Compound  Symmetry  System  Functional  Result
rhombohedral Ge₂Si₃  R3m  biaxial ε∥ = +1%, (0001) plane  GFN1-xTB (tight binding)  atomic volume 23.1 Å³/atom
hexagonal VWAs₂Cl₂  P6̄m2  -  GGA-PBE  electronic DOS in a window of about ±0.2 eV centered on the Fermi energy 0.606 states/eV per atom
trigonal BiSbTe₃  P3m1  uniaxial strain ∥ [112̄0]: +3%  r2SCAN+D3(BJ)  atomic volume 34.1 Å³/atom
monoclinic GeSi₂N₄  P2₁/m  biaxial ε∥ = +1.6%, (001) plane  GGA-PBE  a-axis length 7.914 Å; unit cell dimension b 3.030 Å; c-axis lattice parameter 7.782 Å; crystallographic density Dx 3.811 g/cm³; average nearest-neighbor distance ⟨dNN⟩ 1.763 Å; shortest center-to-vertex distance in the N coordination polyhedron 1.740 Å